Simulation summary

Within RPBE, a regular Si-O bond near the interface of SiO2 on the polar faces of GaN (1.3 Å into the amorphous SiO2 from interface 1, the Ga face, (0001), of GaN against SiO2, total charge 0, reaction: among the atoms of Si-O + H2, a step that breaks Ga-O and H-H and forms Ga-H and O-H) (remark: one path at one site in one model; a more direct path may be much lower; not checked against measurements) is found to have a TS energy referenced to the separated reactants, neutral site and gas-phase H2 of 2.76 eV. a regular Si-N bond near the interface of nitrided SiO2 on Si(001) (1.5 Å into the amorphous SiO2 from interface 1, total charge 0, reaction: Si-N + H2 → Si-H + H-N) was studied in r2SCAN+rVV10 (remark: one path at one site in one model; may include a change elsewhere in the stack; not checked against measurements), where its TS energy referenced to the separated reactants, neutral site and gas-phase H2 equals 2.22 eV and its EFS − E(site⁰) − E(H2, gas) equals 0.46 eV. regular Hf–O bond near the interface between amorphous In2O3 and amorphous HfO2 on top of it (1.5 Å into the amorphous HfO2 from interface 2, total charge 0, reaction: among the atoms of Hf-O + H2, a step that breaks In-O, In-O, In-O, In-O, In-O, O-Hf and H-H and forms In-O, In-O, In-O, In-O, In-O, In-O, In-O, O-H and O-H) was studied in HISS (remark: one path at one site in one model; a more direct path may be much lower; an end point may not be fully relaxed; may include a change elsewhere in the stack; more than one step, with one saddle converged; not checked against measurements), where its TS energy referenced to the separated reactants, neutral site and gas-phase H2 equals 2.04 eV. Within r2SCAN+rVV10, O vacancy near the amorphous SiO2/amorphous InGaZnO4 interface (model 2) (1.3 Å into the amorphous InGaZnO4 from interface 2, total charge 0, reaction: the O vacancy + H2 → 2 H on its cations) (remark: one path at one site in one model; an end point may not be fully relaxed; more than one step, with one saddle converged; not checked against measurements) is found to have a TS energy referenced to the separated reactants, neutral site and gas-phase H2 of 1.53 eV. Within r²SCAN, an O vacancy near the interface of orthorhombic Hf0.5Zr0.5O2(100) on amorphous SiO2 (0.3 Å into the orthorhombic Hf0.5Zr0.5O2 from interface 1, total charge 0, reaction: the O vacancy + H2 → 2 H on its cations) (remark: one path at one site in one model; the bonds that change differ from those named; not checked against measurements) is found to have a TS energy referenced to the separated reactants, neutral site and gas-phase H2 of 1.38 eV and an EFS − E(site⁰) − E(H2, gas) of -0.34 eV. regular Zn–O bond near the interface between amorphous In3GaZn2O8 and amorphous Al2O3 on top of it (0.6 Å into the amorphous In3GaZn2O8 from interface 2, total charge 0, reaction: Zn-O + H2 → Zn-H + H-O) was studied in r2SCAN+rVV10 (remark: one path at one site in one model; may include a change elsewhere in the stack; not checked against measurements), where its TS energy referenced to the separated reactants, neutral site and gas-phase H2 equals 1.67 eV and its EFS − E(site⁰) − E(H2, gas) equals 0.65 eV. Within HISS, an O vacancy near the interface of monoclinic HfO2(001) on amorphous SiO2 (0.6 Å into the amorphous SiO2 from interface 1, total charge 0, reaction: the O vacancy + H2 → 2 H on its cations) (remark: one path at one site in one model; a lower spin state wasn't relaxed; not checked against measurements) is found to have a TS energy referenced to the separated reactants, neutral site and gas-phase H2 of 2.28 eV. Within HISS, a regular Al-O bond near the interface of amorphous Al2O3 on amorphous InGaZnO4 (0.1 Å into the amorphous InGaZnO4 from interface 1, total charge 0, reaction: Al-O + H2 → Al-H + H-O) (remark: one path at one site in one model; the bonds that change differ from those named; a doubtful saddle; no saddle lies above both ends; not checked against measurements) is found to have a TS energy referenced to the separated reactants, neutral site and gas-phase H2 of 2.26 eV. Within RPBE, a regular Zn-O bond near the interface of amorphous HfO2 on amorphous InGaZnO4 (0.4 Å into the amorphous HfO2 from interface 1, total charge 0, reaction: Zn-O + H2 → Zn-H + H-O) (remark: one path at one site in one model; not checked against measurements) is found to have a TS energy referenced to the separated reactants, neutral site and gas-phase H2 of 2.56 eV. Within HISS, an O vacancy near the SiO2/Si0.75Ge0.25(001) interface, Si0.75Ge0.25 coherently strained to Si (0.9 Å into the Si0.75Ge0.25 from interface 1, total charge 0, reaction: Si-Si + H2 → Si-H + H-Si) (remark: one path at one site in one model; not checked against measurements) is found to have a TS energy referenced to the separated reactants, neutral site and gas-phase H2 of 1.70 eV and an EFS − E(site⁰) − E(H2, gas) of -0.62 eV. Within RPBE, a vacant O site near the interface of amorphous Al2O3 on bixbyite-phase In2O3(001) (7.3 Å into the bixbyite In2O3 from interface 1, total charge 0, reaction: the O vacancy + H2 → 2 H on its cations) (remark: one path at one site in one model; an end point may not be fully relaxed; may include a change elsewhere in the stack; not checked against measurements) is found to have a TS energy referenced to the separated reactants, neutral site and gas-phase H2 of 2.34 eV and an EFS − E(site⁰) − E(H2, gas) of 1.20 eV. Within r²SCAN, a regular Zn-O bond near the interface of amorphous HfO2 on amorphous InGaZn4O7 (0.2 Å into the amorphous HfO2 from interface 1, total charge 0, reaction: Zn-O + H2 → Zn-H + H-O) (remark: one path at one site in one model; an end point may not be fully relaxed; not checked against measurements) is found to have a TS energy referenced to the separated reactants, neutral site and gas-phase H2 of 2.14 eV and an EFS − E(site⁰) − E(H2, gas) of 1.15 eV.